DFT results

LuOBr, 2D form, two monolayers in the same orientation, bromine above bromine / vdW-DF-C09 / electron affinity 3.5 eV
MgSnSi₂O₆, 2D form, two monolayers in the same orientation, tin above silicon / HSE06+D3 (remark: doubtful) / electron affinity 0.7 eV